Computed values

DFT-r2SCAN run on ZnRb₂SiH₆ (space group P6₃mc, #186), (101̄1) face finished: surface energy per unit area = 0.14 J m⁻²
DFT-r2SCAN run on Na₂Cr₂O₇ (sodium dichromate(VI)) (space group P1̄, #2), (010) face, no spin finished: surface energy per unit area = 0.22 J m⁻²
DFT-r2SCAN run on Al₃IrZr₂ (space group R3̄m, #166), (112̄3) face finished: surface energy per unit area = 1.96 J m⁻²
DFT-r2SCAN run on MoBe2 (space group Fd-3m), (100) surface finished: surface energy per unit area = 3.48 J m⁻²
DFT-r2SCAN run on NiAs-type magnesium monosulfide, (112̄4) face finished: surface energy per unit area = 0.76 J m⁻²
DFT-r2SCAN run on InLu₂Si₂ (space group P4/mbm, #127), (310) face finished: surface energy per unit area = 1.06 J m⁻²
r2SCAN+rVV10 run on CuDy₂RbS₄ (space group Cmcm, #63), (131) face finished: surface energy per unit area = 0.75 J m⁻²
DFT-r2SCAN run on Ti₂HfN₃ (space group C2/m, #12), (101̄) face finished: surface energy per unit area = 1.53 J m⁻²